{"compound": "Cd3 S3 Te1 Zn1", "space_group": "R3m", "system": "Se_Te defect, on 1 of 4 sublattice sites", "method": "r²SCAN", "substitution energy [eV]": -0.7}